First-principles data

Compound  System  Functional  Remark  Bond distance of the new Mo-O bond in the final state [Å]
Si0.5Ge0.5(100) whose mixed Si-Ge dimers bear OH on Si and H on Ge, on alternating sides of the row  reaction O-H* + MoF6 → O-MoF5* + HF, supercell area of 1.22 nm²  r2SCAN+rVV10  one random arrangement of the alloy  1.83
α-cristobalite SiO2(101) with 4.9 single silanols per nm²  reaction Mo(PhEt)2 → Mo(PhEt)* + PhEt (Mo(PhEt)2 = bis(ethylbenzene)molybdenum), 1.63 nm² cell  r2SCAN+rVV10  -  2.29